First-principles data

Within r2SCAN+rVV10, ordered chalcopyrite zinc tin phosphide is found to have a ¹¹⁹Sn Mössbauer quadrupole splitting ΔEQ of 0.02 mm/s. Within r2SCAN+rVV10, Sn2Pt2Mg (Pmmn, #59) is found to have a ¹¹⁹Sn Mössbauer quadrupole splitting ΔEQ of 0.85 mm/s. Within r2SCAN+rVV10, wurtz-stannite SnCdLi2S4 is found to have a ¹¹⁹Sn Mössbauer quadrupole splitting ΔEQ of 0.04 mm/s. Within r2SCAN+rVV10, SnBa4S5 (I4/m, #87) is found to have a ¹¹⁹Sn Mössbauer quadrupole splitting ΔEQ of 0.23 mm/s.